a-In–Ga–Zn–O with cation ratio In:Ga:Zn = 3:1:2, Ga atom (bonded to 5 O; 3.93 Å from the defect) at interstitial H (charge -1; as H on metal; nearest metals In at 1.7 Å, Ga at 2.9 Å, In at 3.0 Å, In at 3.4 Å and In at 3.4 Å)
functional: DFT (r2SCAN)
remark: such values missed their lab check; a learned potential made the glass; usually not the lowest form at this charge
⁷¹Ga quadrupolar coupling constant C_Q: -14.9 MHz
EFG asymmetry parameter η: 0.60

H interstitial at the Σ5 (310)[001] symmetric tilt grain boundary in CsCl-type NiAl, 1 solute atom per 0.78 nm²
functional: RPBE
remark: not checked against measurements
Rice-Wang change in cleavage work per impurity atom (negative when embrittling), impurity at its minimum-energy site on either cleaved surface: -0.69 eV

the gas-phase dissociative ionization e⁻ + BBrI → BI + Br⁺ + 2 e⁻
functional: r2SCAN-D4//ωB97X-D3(BJ)
remark: not checked against measurements
thermochemical threshold at 0 K: 15.18 eV

a-In–Ga–Zn–O with cation ratio In:Ga:Zn = 2:1:2, In atom (bonded to 5 O; 3.74 Å from the defect) at an O vacancy (charge +2; the missing O was bonded to 1 In, 1 Ga and 1 Zn; nearest metals Zn at 2.3 Å, Ga at 2.7 Å, In at 3.0 Å, In at 3.1 Å and Ga at 3.4 Å)
functional: DFT (r2SCAN)
remark: such values missed their lab check, which had only other elements; a learned potential made the glass
C_Q(¹¹⁵In): 270 MHz
EFG asymmetry parameter η: 0.38

isolated HfO2(111) slab of 5 cation planes constructed from the rhombohedral R3 phase, indexed on a 5.1 × 5.1 × 5.1 Å cell, with 1 × (OH⁻ added on the positive face and H⁺ added on the negative face) per 44 Å² cell, faces named by its polarization as cut
functional: one-shot HSE06 on r2SCAN+rVV10 orbitals and geometries
remark: not checked against measurements; the film left that phase as it relaxed, and what it became depends on the search; sensitive to the arrangement of H; the k-mesh can miss a band edge
IE (positive polar face): 7.36 eV
ionisation energy at the polarisation's negative face: 6.82 eV
EA (positive polar face): 1.72 eV
electron affinity χ of the negatively poled surface: 1.17 eV
calculated energy band gap (counting any surface states): 5.64 eV

amorphous Si3N4 with 4.3 NH2 and 4.3 NH per nm², etch step (*N)3SiF + HF(g) + H2O(g) → (*N)2SiF2 + *NH + H2O(g) (HF breaking the Si-N back bond, with H2O as the proton's relay), at the Si that starts bonded to F at 1.61, N at 1.74, N at 1.74 and N at 1.75 Å, whose 1.74 Å bond breaks, 1.16 nm² cell
functional: r2SCAN+rVV10
remark: its edge-sharing tetrahedra may be unusually reactive; one patch of a glass that a learned potential made; one site of one small amorphous model; the surface is metastable, as it has a lower form
equilibrium length of the product's new Si-F bond: 1.59 Å
equilibrium length of the product's new N-H bond: 1.02 Å

gaseous Ta(NtBu)(NH2)2, name: diamido(tert-butylimido)tantalum
functional: binary-encounter-Bethe (BEB) theory on Hartree-Fock orbitals with an ωB97M-V threshold
remark: not checked against measurements; Hartree-Fock's electronic state may differ from DFT's
σ_max (total electron-impact ionization): 23.0 Å²
electron energy at the peak of the ionisation cross section: 74 eV

Ru(C6H6) + H2O → RuH(C6H6)(OH) (gas phase, oxidative addition)
functional: PW6B95-D3(BJ)//ωB97X-D3(BJ) (ωB97X-V for some structures)
remark: the same calculation in ωB97M-V missed its lab check on activation energies
enthalpy barrier at 298 K with respect to the free reactants on the singlet potential energy surface: 27.5 kJ mol⁻¹

bond-breaking step that turns adsorbed CH3CH2CH3 into adsorbed CH3CH2CH2 plus hydrogen adatom on Al/Ir-terminated IrAl(110)
functional: harmonic transition-state theory on r2SCAN+rVV10//rev-vdW-DF2
remark: the same calculation in rev-vdW-DF2 missed its lab check on barriers
log10 of the forward rate constant in s⁻¹ at 200 °C: 6.5
log10 of the forward rate constant in s⁻¹ at 300 °C: 7.5
log10 of the forward rate constant in s⁻¹ at 400 °C: 8.2
log10(k_rev/s⁻¹) at 300 °C, per site at unit coverages: 6.1
base-10 logarithm of the reactive sticking coefficient at 300 °C: -4.1

gaseous Ir(NH3), name: ammineiridium
functional: B2GP-PLYP-D3(BJ)//ωB97X-D3(BJ)
remark: not checked against measurements; spin-contaminated
VIE: 6.83 eV
adiabatic IP: 6.85 eV
adiabatic electron affinity (anion is a weakly bound complex of fragments): 0.82 eV

[Fe(C2H5O7P2)(OH)(H2O)3]⁻(aq), octahedral, sextet, ligand bound by 2 phosphoryl O, protonated at alcohol O and phosphoryl O; ligand, in any protonation state: 1-hydroxyethane-1,1-diphosphonate
functional: ωB97M-V/SMD//B3LYP-D4 with no outer waters
HOMO level: -9.520 eV
lowest unoccupied molecular orbital (LUMO) energy (state may be diffuse): -0.657 eV
solvation energy ΔE_solv in implicit solvent: -465.5 kJ mol⁻¹
dipole moment (origin at the center of mass): 20.29 D

Ti substituting for Al at the 180° domain wall on (21-30) in wurtzite AlN, IDB*-type boundary kinked every 2½ cells, advancing by displacement of its kinks, defect in the +1 charge state, 82 Å² of wall per defect
functional: LDA on r2SCAN+rVV10 geometries
remark: not checked against measurements; uncorrected for its images' field, which can attract the wall
defect–domain-wall binding energy (positive = attractive): 0.097 eV
energy difference between the two domains (absolute value): 0.000 eV

asymmetric 61.9° grain boundary (1 -5 5)/(-7 -1 1) (Σ17) in fcc Ir
functional: DFT (r2SCAN)
largest Voronoi-vertex distance to the nearest nucleus: 2.19 Å

non-crystalline SiO2 with 4.1 surface OH groups per square nanometer, bis(acetylacetonato)dicarbonylruthenium adsorbed on a full inhibitor layer of (dimethylamino)trimethylsilane (bound by SiMe3(NMe2) + H* → SiC3H9* + C2H7N; 2.8 per nm²), less one molecule per cell,, 1.45 nm² of surface per supercell
functional: r2SCAN+rVV10
remark: crowded by its periodic images; one patch of a glass that a learned potential made; the slab has a lower form
minimum H(molecule)–Si(surface) distance: 2.98 Å
precursor Ru height above the top non-hydrogen atom of the undisturbed layer: 2.8 Å
adsorbate net charge from Bader analysis: 0.00 e

MoH* + H* → Mo* + H2* on an Si-terminated Mo3Si(110) slab
functional: rev-vdW-DF2
remark: this method missed its lab check; the saddle is only one stage's, and another may be higher; DFT didn't follow the whole path
E_a relative to separately adsorbed reactants: 0.93 eV

4H-silicon carbide in P63mc, defect pair of interstitial hydrogen and antisite carbon on the silicon sublattice, 4H polytype, charge -1, Cs symmetry, local vibrational mode: the highest of 3, mainly a stretch of C-H
functional: PBEsol at r2SCAN's lattice
remark: rough, as the stretch pulls hard on its neighbours
mode frequency (harmonic): 2205 1/cm